{"formula": "C2SiTi", "sg": "R3m", "xc": "PBE0", "computed minimum direct energy gap [eV]": 2.949}
{"formula": "Hf3O8Zr", "sg": "Amm2", "xc": "DFT (PBE)", "computed VBM–CBM gap [eV]": 4.45}
{"formula": "CSi3", "sg": "R3m", "case": "-2.4% biaxial strain in the (0001) plane", "xc": "DFT (PBE)", "remark": "doubtful", "E_strain [meV atom⁻¹]": 3.925}
{"formula": "Ca4Te3Se", "sg": "Pm-3m", "xc": "DFT (PBEsol)", "remark": "without LO-TO splitting", "highest Γ-point phonon frequency [cm⁻¹]": 190}
{"formula": "Ir3RuSi8", "sg": "Cmmm", "xc": "DFT (PBEsol)", "density of electronic states g(E) within roughly 0.4 eV on either side of the Fermi level [states/eV per atom]": 0.429}
{"formula": "B6Co12Ho", "sg": "R-3m", "xc": "DFT (PBE)", "formation energy from the elements [eV atom⁻¹]": -0.35}
{"formula": "Ag5F13Ti2", "sg": "C2/m", "case": "+0.5% biaxial strain in the (001) plane", "xc": "DFT (PBEsol)", "largest Ag–ligand distance in the first coordination shell [Å]": 2.691, "lattice strain Δd/d0 of the (001) planes [%]": -0.651}
{"formula": "TiSiO4 (titanium orthosilicate)", "sg": "Cmmm", "xc": "B3LYP", "computed VBM–CBM gap [eV]": 2.99}
{"formula": "Hf2MoN4Zr", "sg": "P-6m2", "case": "P-6m2 order with 0% unlike pairs", "xc": "DFT-LDA", "remark": "doubtful: it includes the strain energy of another functional's geometry", "ΔE relative to the P3m1 configuration [meV atom⁻¹]": 3.202}
{"formula": "CuH4P", "sg": "Cmmm", "case": "at 4 GPa", "xc": "optB86b-vdW", "mean atomic volume [Å³ per atom]": 7.7}
{"formula": "SSe5Te4Ti5", "sg": "P3m1", "xc": "PBE+D3(BJ)", "crystal density [g cm⁻³]": 5.847, "average distance from each atom to its closest neighbor [Å]": 2.576, "a-axis lattice constant [Å]": 3.541, "lattice constant c [Å]": 30.76, "⟨dNN⟩ (Ti site, 6-fold coordination) [Å]": 2.614}
{"formula": "NiPdPtRu", "sg": "Pmmm", "xc": "DFT (PBEsol)", "mean atomic volume [Å³ per atom]": 13.4}
{"formula": "NbO6ScSr2", "sg": "P4/mmm", "xc": "DFT-LDA", "remark": "doubtful: it includes the strain energy of another functional's geometry", "formation energy from the elements [eV atom⁻¹]": -3.56}
{"formula": "As2HKO6", "sg": "P21/c", "case": "+3.6% biaxial strain in the (100) plane", "xc": "HSE06@PBE", "computed minimum direct energy gap [eV]": 4.453}
{"formula": "MgPbS2", "sg": "P3m1", "xc": "DFT-LDA", "electron effective mass m* [m0]": 0.42}
{"formula": "Ge3S4Sn", "sg": "Cmmm", "xc": "PET-OMat-S (machine-learned potential)", "remark": "without LO-TO splitting", "highest Γ-point phonon frequency [cm⁻¹]": 230}
{"formula": "GeNi3PdSi3", "sg": "Pm", "xc": "PET-OMat-S (machine-learned potential)", "Voigt–Reuss–Hill shear modulus [GPa]": 54.32, "aggregate Young's modulus Y (VRH) [GPa]": 145.3, "isotropic Poisson ratio (VRH)": 0.338, "polycrystalline longitudinal sound velocity [km/s]": 5.676, "transverse wave speed cT in a polycrystalline solid [km/s]": 2.811, "elastic Debye temperature θD [K]": 396.8}
{"formula": "AsB2N", "sg": "P3m1", "xc": "DFT (PBEsol)", "remark": "without LO-TO splitting", "highest Γ-point phonon frequency [cm⁻¹]": 950}
{"formula": "B1 scandium(III) nitride", "xc": "DFT (PBEsol)", "polycrystalline longitudinal sound velocity [km/s]": 9.958, "transverse wave speed cT in a polycrystalline solid [km/s]": 6.152, "elastic Debye temperature θD [K]": 903.3, "measured": "Debye temperature = 721 K"}
{"formula": "GaIn2P3", "sg": "P3m1", "case": "on the lattice of In2GaAs3", "xc": "PET-OMat-S (machine-learned potential)", "Voigt–Reuss–Hill shear modulus [GPa]": 30.90, "aggregate Young's modulus Y (VRH) [GPa]": 70.54, "stiffness matrix element C11 [GPa]": 76.14, "stiffness matrix element C12 [GPa]": 13.75, "stiffness matrix element C13 [GPa]": 7.12, "stiffness matrix element C33 [GPa]": 86.78}
{"formula": "ZrPtS4", "sg": "C2/m", "xc": "HSE06 hybrid DFT", "computed VBM–CBM gap [eV]": 1.31}
{"formula": "Co7Pd6Pt", "sg": "P4/mmm", "xc": "MS2", "net magnetization [μB per atom]": 1.12}
{"formula": "Sr2HfGeO6", "sg": "Fm-3m", "xc": "DFT-LDA", "remark": "doubtful: it includes the strain energy of another functional's geometry", "formation energy from the elements [eV atom⁻¹]": -3.27}
{"formula": "F2Rb4Se2Sr", "sg": "P4/mmm", "xc": "PBEsol+D3(BJ)", "computed minimum direct energy gap [eV]": 1.231}